DFT results

According to MS1, Sb incorporated on the Te sublattice (Sb(Te)) (site 7 of 8) in monoclinic Mo2WNbTe8 (space group Pm, No. 6) (1 in every 32 substituted) has a density of states N(E) averaged over approximately E_F ± 0.4 eV of 0.344 states/eV per atom. At the TM level, the (100) surface of HgZnSeTe (space group Pmn21) (4.3 Å film) shows a VBM depth below vacuum of 5.47 eV. At the rev-vdW-DF2 level, a neutral vacancy on the Sb sublattice (V(Sb)) in rhombohedral InSbGeTe4 (space group R3m, No. 160) (supercell size: 28 atoms) (remark: doubtful: the moment doesn't fit the electron count, so bands are partly filled on this k-mesh) shows a total spin magnetic moment of the cell of 0.545 μB and a maximum local spin moment of 0.048 μB. At the M06-2X level, Zn substituting for Cd (site 2 of 4) in MgCd4S2Se3 (space group Cm) (1 in 12) shows a theoretical widest gap in the density of states around E_F of 4.218 eV and a theoretical gap between the highest occupied and lowest unoccupied levels of 4.218 eV. According to DFT (r2SCAN), HfZr3Al2C2 (space group P3m1) has a density of states N(E) averaged over approximately E_F ± 0.4 eV of 0.324 states/eV per atom. According to r2SCAN+SOC, Sb incorporated on the Bi sublattice (Sb(Bi)) in monoclinic BiSnAg2Te4 (space group P2/m, No. 10) (1 in every 4 substituted) has a density of states N(E) averaged over approximately E_F ± 0.4 eV of 0.301 states/eV per atom. According to SCAN, tetragonal AlAuTe2 (space group I-42d, No. 122) has a theoretical band gap of 0.40 eV. At the vdW-DF2 level, a neutral vacancy on the Ir sublattice (V(Ir)) in orthorhombic Ni2IrHf5 (space group Fmmm, No. 69) (32-atom supercell, referenced to the pure elements) (remark: doubtful: it includes the strain energy of another functional's geometry) shows a formation energy E_f of 3.60 eV.